When hydroxylated monoclinic HfO2(001) with 7.6×10¹⁴ bridging OH/cm², after adsorbing 3.8×10¹⁴ HF/cm² (lateral cell area of 1.05 nm²) is calculated with r²SCAN+rVV10, the mean Bader charge before the modification (surface O bonded to 1 H of the added atoms) is -1.28 e, the mean Bader charge after the modification (surface O bonded to 1 H of the added atoms) is -1.28 e, the mean length of the intact back bonds to Hf before the modification (surface O bonded to 1 H of the added atoms) is 1.985 Å and the mean length of the intact back bonds to Hf after the modification (surface O bonded to 1 H of the added atoms) is 2.127 Å.